DFT results

Calculations on an In atom (bonded to 6 O; 3.99 Å from the defect) at an O vacancy (charge 0; the missing O was bonded to 2 In and 2 Zn; nearest metals In at 1.4 Å, Zn at 1.8 Å, In at 2.4 Å, Zn at 2.8 Å and In at 3.8 Å) in a-InGaZnO4 with r²SCAN (remark: not checked against measurements; a learned potential made the glass; with the core hole its sign may differ) yield an initial-state In 1s binding energy relative to the average for indium in the defect-free film of -0.24 eV and an initial-state ΔBE(In 1s) vs. the same atom without the defect of -0.27 eV.